{"compound": "Sn segregant at the Ti-terminated Rh(111)/TiN(111) coincidence interface", "system": "minimum-energy site, areal solute density 1/1.00 nm⁻², commensurate 16:13 surface cells, θ = 13.9°, ε(TiN) = -0.4%, -0.4%", "method": "DFT (r2SCAN)", "remark": "an idealized interface, with no sites tried inside the TiN", "shortest Sn-Rh distance from the solute [Å]": 2.71, "Bader charge of the Sn solute [e]": 0.81, "Hirshfeld magnetic moment of the Sn solute [μB]": 0.00, "Voronoi volume of the Sn solute [Å³]": 14.9}